Calculated properties

| compound | symmetry | system | functional | remark | theoretical E_gap [eV] | experiment |
|---|---|---|---|---|---|---|
| T′-Nd2CuO4 | - | on the r2SCAN+U structure | LC-ωPBE | 4f levels left out | 7.22 | - |
| hexagonal perovskite Ba5Ta4O15 | - | - | PBE+D3 | - | 3.14 | band gap = 3.9 eV (layered perovskite type, powder) |
| LiV3O8 | P21/m | - | rev-vdW-DF2 | - | 1.57 | - |
| monoclinic Ba2V4Te3O18 | C2/c | - | r2SCAN | - | 3.19 | - |